Simulation summary

When Th$_2$Fe$_9$Si [#156] is calculated with DFT (r2SCAN), the bulk modulus is 128 GPa. When the cupric molybdate-III(010) surface is calculated with DFT (r2SCAN), the surface energy σ is 0.37 J/m^2. We ran r²SCAN+rVV10 on the SiTeSe(100) surface [#11] and found that its workfunction is 5.08 eV. When BaSb$_2$O$_6$ (barium metaantimonate) [#162] is calculated with DFT (r2SCAN), the bulk modulus is 96 GPa. We ran r²SCAN+rVV10 on TiO(NO$_3$)$_2$ (titanium oxynitrate) [#36] and found that its net spin moment is 0.00 μB per atom. When BaSnRuO5 [R3m] is calculated with DFT (r2SCAN), the largest atom-resolved magnetic moment is 1.19 μ_B and the energy by which FM order is favored over the best competing order is -32 meV per magnetic atom. When MgInSiN3 [P42nm] is calculated with DFT (r2SCAN), the E$_{form}$ is -0.86 eV/atom. We ran DFT (r2SCAN) on Rh$_2$Pt$_3$Zn$_3$ [#10] and found that its theoretical band gap is 0.00 eV.